First-principles data

Task: estimate the DFT (PBEsol) result for Zn2SeTe (P3m1).
Answer: volume 25.2 Å3/atom